beta-Al2Ca3N4, calcium-on-aluminum antisite, at the chemical potential limit most favorable to the defect by r²SCAN with HSE06 band edges (remark: further charges may be stable) => formation energy with Fermi level at valence band top (charge 0) 2.75 eV, formation energy with Fermi level at valence band top (charge -1) 3.90 eV
carbon (C) [Fd-3m], arsenic-carbon pair (As_C–C_i) by HSE06 => transition level above valence band (+2/+1) 0.06 eV, transition level below conduction band (+2/+1) 5.24 eV, transition level above valence band (+1/0) 1.34 eV, transition level below conduction band (+1/0) 3.96 eV, transition level above valence band (0/-1) 4.25 eV, transition level below conduction band (0/-1) 1.05 eV
Si3N4, Na migration by the interstitial mechanism, β-phase, charge +1 by CCSD(T) embedded in RPA+ (remark: In this method r2SCAN's two structures are level within 0.03 eV, so they probably aren't its own minimum and saddle, and its own barrier may be higher; this method missed its lab check) => migration barrier (along [0 0 1]) 0.01 eV
SrSi6N8 [Imm2], nitrogen-site vacancy, multiplicity 4, Wyckoff letter c, fractional position 0.21, 0, 0.56 by r²SCAN with HSE06 band edges (remark: further charges may be stable) => transition level above valence band (-1/-2) 4.22 eV, transition level below conduction band (-1/-2) 0.23 eV
hafnium(IV) oxide (HfO2) [Pca21], aluminum-yttrium pair (Al_Hf–Y_Hf) by HSE06 => binding energy (positive if they attract) (Fermi level at mid-gap) -0.01 eV, binding energy (positive if they attract) (Fermi level at the conduction band's bottom) -0.01 eV, binding energy (positive if they attract) (between neutral defects) 1.34 eV
Cu3P4S3Br3 [Pnma], oxygen on the bromine site, Wyckoff position 8d at (0.2, 0.05, 0.84), chemical potentials set by the host's decomposition phases by r²SCAN with HSE06 band edges => formation energy with Fermi level in mid gap 2.90 eV
C10H14N8O4S2 [P21/c], fluorine on the oxygen site, Wyckoff 4e, x = 0.41, y = 0.54, z = 0.65 by HSE06 => transition level above valence band (+1/-1) 2.78 eV, transition level below conduction band (+1/-1) 2.21 eV
Sr2CoWO6 [P21/c], (010) surface, ending in O over O, from the bulk band edges by r²SCAN+U => electron affinity 3.4 eV
bismuth iridate pyrochlore, dilute Hf solute by r²SCAN (remark: it replaces Ir) => heat of solution at saturation 0.90 eV, change of volume 7.4 Å³ per solute atom
zinc-blende GeSi [F-43m], Fe on Ge's site by r²SCAN with HSE06 band edges (remark: further charges may be stable) => emission width at 300 K (electron capture at charge 0) 0.25 eV
ordered In0.75Al0.25As (210) surface [P-43m], top layer half a layer of In, then As by r²SCAN+rVV10 => surface energy 1.0 J/m2
NbBaF7 (10-1) surface [P21/m], top layer F, then 2 F, F, Nb, Ba and 2 F, from the bulk band edges by HSE06 => ionization potential 10.8 eV
CsBa2Ta3O10 [P4/mmm], Ti on Ta's site, site 1d at 0.5 0.5 0.5 by r²SCAN with HSE06 band edges (remark: further charges may be stable) => zero phonon line (electron capture at charge 0) 2.41 eV, relaxation energy (electron capture at charge 0) 1.03 eV, mean phonon energy (electron capture at charge 0) 55 meV, lower bound on the Huang Rhys factor (electron capture at charge 0) 18.7, classical barrier to nonradiative capture (electron capture at charge 0) 0.46 eV, emission peak if radiative (electron capture at charge 0) 1.38 eV
CaBi2O4 [C2/m], interstitial Ca by HSE06 (remark: further charges may be stable) => transition level above valence band (+2/+1) 2.85 eV, transition level below conduction band (+2/+1) 0.06 eV, transition level above valence band (+1/0) 2.90 eV, transition level below conduction band (+1/0) 0.02 eV
Ba4In2Te2Se5 [P4/mbm], In vacancy, in the growth that favours it most by r²SCAN+rVV10 with HSE06 band edges => formation energy with Fermi level at valence band top (charge +3) 0.74 eV, formation energy with Fermi level at valence band top (charge +2) 0.98 eV, formation energy with Fermi level at valence band top (charge +1) 0.98 eV, formation energy with Fermi level at valence band top (charge 0) 2.01 eV, formation energy with Fermi level at valence band top (charge -1) 2.65 eV, formation energy with Fermi level at valence band top (charge -2) 3.93 eV
bixbyite In2O3 [Ia-3], N on O's site next to Ti on In's site by r²SCAN => metastable transition level above valence band (+4/+3) -0.69 eV, metastable transition level above valence band (+2/+1) 1.01 eV, metastable transition level above valence band (+1/0) 0.91 eV
BaZn13 [Fm-3c], (100) surface, ending in Ba over 2 Zn and, on the other side, ending in 2 Zn over 2 Zn and 5 Zn by r²SCAN => mean surface energy 1.10 J/m², mean tensile surface stress averaged over directions 1.3 N/m
CeHf7O16 [P-1], (100) surface, ending in O over O and 2 O, from the bulk band edges by r²SCAN => ionization potential 6.0 eV
rock salt magnesium monosulfide [Fm-3m], scandium on the magnesium site by r²SCAN with HSE06 band edges (remark: further charges may be stable) => unpaired electrons (charge +1) 0.00, unpaired electrons (charge 0) 1
NbBi3O7 (010) surface [C2221], top layer O (out of 4 O), then 2 Bi, 3 O (out of 4 O) and 2 O, from the bulk band edges by r²SCAN => ionization potential 5.1 eV
Nb3SBr7 [P3m1], chlorine on the bromine site, Wyckoff position 3d (0.83, 0.17, 0.73), growth conditions most favorable for the defect by r²SCAN+rVV10 with HSE06 band edges => formation energy with Fermi level at valence band top (charge 0) 0.06 eV
TiKCs2F6 (101) surface [Immm], top layer half a layer of K, then Cs, from the bulk band edges by r²SCAN+U (remark: The ionisation energy lies outside the usual range, so it may be wrong) => ionization potential 1.7 eV
type-I clathrate Si [Pm-3n], (211) surface, ending in half a plane of Si over half a plane of Si, half a plane of Si and Si, from the bulk band edges by r²SCAN => electron affinity 4.3 eV [experiment: Si (diamond, Fd-3m): electron affinity = 4 eV (300 K)]
ordered ZnSe0.25S0.75 [P-43m], sulfur-site vacancy, at the chemical potential limit most favorable to the defect by r²SCAN with HSE06 band edges => formation energy with Fermi level at valence band top (charge +2) -1.05 eV, formation energy with Fermi level at valence band top (charge +1) 0.92 eV, formation energy with Fermi level at valence band top (charge 0) 2.08 eV, formation energy with Fermi level at valence band top (charge -1) 4.61 eV, formation energy with Fermi level at valence band top (charge -2) 7.16 eV